Task: estimate the r2SCAN+rVV10 result for an O dangling bond (backed by one Si) with added H near the interface of amorphous SiO2 on monolayer MoS2 (0.7 Å into the amorphous SiO2 from interface 2) (remark: one site in one model; includes a wider rearrangement of the stack; the defect moves or rebonds away from this site; a lower structure may be missing; the same calculation in HSE06 missed its lab check).
Answer: binding energy (positive if bound) relative to interstitial H 5.1 Å into the amorphous SiO2 (Fermi level at the VBM of monolayer MoS2) 2.15 eV